First-principles data

| Formula | Space group | Method | Remark | ΔE_mix vs. Pm-3m RbMgH3 and Pm-3m RbZnH3 [meV atom⁻¹] |
|---|---|---|---|---|
| cubic ZnMgRb2H6 | Fm-3m | DFT (PBE) | doubtful: it includes the strain energy of another functional's geometry | 9.788 |